Computed values

## fluorinated monoclinic ZrO2(-111), with 18.0 F per nm², reaction Zr* + 4 F* + 3 CH4(g) → Zr vacancy + ZrF(CH3)3(g) + 3 HF(g) at a top Zr atom (originally bonded to already come out onto the surface, 6.4 Å from its site, and has 6 F), in a rebuilt form of the surface, 1.33 nm² cell
r2SCAN+rVV10 results
remark: this method missed its lab check on which materials etch; the surface has many rebuilt forms, and lower ones may exist; the surface is metastable, as it has a lower form
net reaction energy per atom removed: 9.96 eV

## exchange reaction TiBr4(g) + SiH2I2(g) → TiBr3I(g) + SiH2BrI(g)
ωB97M-V//ωB97X-D3(BJ) results
remark: not checked against measurements
activation enthalpy ΔH‡ at 298 K for the singlet pathway from isolated reactants: 104.5 kJ/mol

## non-crystalline In–Ga–Zn oxide with [In]:[Ga]:[Zn] = 1:3:2, In atom (bonded to 5 O; 2.88 Å from the defect) at interstitial H (charge -1; as a hydroxyl; nearest metals Ga at 2.4 Å, Ga at 2.5 Å, Zn at 2.6 Å, Zn at 2.7 Å and In at 2.8 Å)
HSE06 on r2SCAN geometries results
remark: such values missed their lab check, which had only other elements; a learned potential made the glass; metals trap two of the electrons, and in HSE06 such forms are almost never as stable as charge +1
¹¹⁵In C_Q: 88 MHz

## Cl dopant at the O site of amorphous In-Zn-O with cation ratio In:Zn = 5:1, charge -1, as a chloride ion, with two electrons trapped near it, with Cl bonded to In at 2.48 Å, In at 2.54 Å, In at 2.69 Å, In at 2.72 Å, Zn at 2.85 Å
r²SCAN results
remark: a learned potential made the glass; in a larger cell the conduction band may take its electrons
highest harmonic wavenumber of the defect with the host atoms frozen: 308 cm^-1
Bader charge on that Cl atom: -0.66 e